DFT results

Cd3Se2Te (Cmc21), -1.2% uniaxial strain along [100]
functional: r2SCAN meta-GGA
strain-induced change in total energy: 0.574 meV atom⁻¹
uniaxial tensile stress (negative in compression): -0.502 GPa

EuAg5 (P6/mmm), +0.5% biaxial strain in the (0001) plane
functional: PET-OMat-S (machine-learned potential)
strain-induced change in total energy: 0.309 meV atom⁻¹
mean biaxial stress (tension positive): 0.448 GPa